At the MACE-MPA-0 (machine-learned potential) level, MgZnSe₂ (P3m1) (-0.5% strain applied along the [11̄00] axis) shows a lowest optical phonon at the zone centre (negative if imaginary) of 51.42 cm⁻¹.
At the MACE-MPA-0 (machine-learned potential) level, CuPt-ordered InGaSb2 (R3m) (at 2 GPa) shows a lowest optical phonon at the zone centre (negative if imaginary) of 36.57 cm⁻¹.
At the PBE+D3(BJ) level, rocksalt sodium hydride (under biaxial strain of +1% in the (001) plane) (remark: doubtful) shows a lowest optical phonon at the zone centre (negative if imaginary) of 547.1 cm⁻¹.
At the PET-OMat-S (machine-learned potential) level, Mg₃ZnO₄ (Pm3̄m) (under biaxial strain of +1% in the (001) plane) shows a lowest optical phonon at the zone centre (negative if imaginary) of 168.8 cm⁻¹.
At the LDA level, hafnium monosilicide (Cmmm) (in the TiSi lattice) shows a lowest optical phonon at the zone centre (negative if imaginary) of 179.7 cm⁻¹.
At the PET-OMat-S (machine-learned potential) level, MgTi₂P₂Cl₂ (Cm) shows a lowest optical phonon at the zone centre (negative if imaginary) of 89.41 cm⁻¹.
At the PET-MAD-S 1.6 (machine-learned potential) level, InAlO₃ (P6₃/mmc) shows a lowest optical phonon at the zone centre (negative if imaginary) of 96.78 cm⁻¹.
According to r²SCAN, Ag₂H₆SeSO₁₀ (P1) has a lowest optical phonon at the zone centre (negative if imaginary) of 38.51 cm⁻¹, a mean electronic relative permittivity of 2.676 and a long-wavelength refractive index (mean over directions) of 1.636.
At the optB88-vdW level, niobium phosphide (P6̄m2) shows a lowest optical phonon at the zone centre (negative if imaginary) of 308.1 cm⁻¹.
At the r²SCAN level, ditantalum silicide (I4/mcm) (under biaxial strain of +2% in the (100) plane) shows a lowest optical phonon at the zone centre (negative if imaginary) of 98.85 cm⁻¹.
When La2Si2O7 (phase not stated) is measured, the refractive index is 1.762 (at 589 nm, greatest principal value). At the r²SCAN level, lanthanum disilicate (P2₁/m) shows a lowest optical phonon at the zone centre (negative if imaginary) of 57.05 cm⁻¹, a mean electronic relative permittivity of 3.144 and a long-wavelength refractive index (mean over directions) of 1.773.
At the GGA-PBEsol level, CuPt-ordered InGaAs₂ (R3m) shows a lowest optical phonon at the zone centre (negative if imaginary) of 46.21 cm⁻¹.
At the GGA-PBEsol level, Ba₄Ta₂O₉ (P6₃/m) (+2.4% biaxial (0001) strain at constant perpendicular cell length) shows a lowest optical phonon at the zone centre (negative if imaginary) of 34.59 cm⁻¹.
At the CHGNet 0.3.0 (machine-learned potential) level, t-hafnium oxide (under biaxial strain of +1% in the (001) plane) shows a lowest optical phonon at the zone centre (negative if imaginary) of 35.71 cm⁻¹.
At the GGA-PBEsol level, a 2D form of NbTeSe shows a lowest optical phonon at the zone centre (negative if imaginary) of -86.31 cm⁻¹.
At the SevenNet-0 (machine-learned potential) level, hcp tin (P6₃/mmc) shows a lowest optical phonon at the zone centre (negative if imaginary) of 28.47 cm⁻¹.
According to PET-OMat-S (machine-learned potential), TiNbO₄ (Pmn2₁) has a lowest optical phonon at the zone centre (negative if imaginary) of 81.36 cm⁻¹.
According to PET-OMat-S (machine-learned potential), SnGe (C2/m) (under biaxial strain of +3% in the (010) plane) has a lowest optical phonon at the zone centre (negative if imaginary) of 45.39 cm⁻¹.
According to SevenNet-0+D3(BJ) (machine-learned potential), Cs₂PdF₆ (Fm3̄m) (in the Rb₂PdF₆ lattice) has a lowest optical phonon at the zone centre (negative if imaginary) of 70.67 cm⁻¹.
In the lab, unstrained In2O3 (Ia-3) shows an electronic permittivity of 3.95 and a refractive index of 1.95 (at 1250 nm). At the r²SCAN+D3(BJ) level, corundum-type indium oxide (+1.5% shear deformation between [11̄00] and [0001]) shows a lowest optical phonon at the zone centre (negative if imaginary) of 128.6 cm⁻¹, a mean electronic relative permittivity of 4.444 and a long-wavelength refractive index (mean over directions) of 2.108.
According to revPBE, sodium niobate (R3m) has a lowest optical phonon at the zone centre (negative if imaginary) of 107.7 cm⁻¹.
According to PET-OMat-S (machine-learned potential), RbZn₄As₃ (P4/mmm) (under biaxial strain of +1.5% in the (001) plane) has a lowest optical phonon at the zone centre (negative if imaginary) of 37.68 cm⁻¹.
According to MACE-MPA-0 (machine-learned potential), GeC (P3m1) (-4.5% biaxial strain in the (0001) plane) has a lowest optical phonon at the zone centre (negative if imaginary) of 90.02 cm⁻¹.
At the GGA-PBEsol level, MnPtAs (F4̄3m) shows a lowest optical phonon at the zone centre (negative if imaginary) of 172.6 cm⁻¹.